Formula, System, Theory, Remark, EA [eV]
ordered In₀.₅Ga₀.₅Se, freestanding sheet, DFT (PBEsol), doubtful, 4.2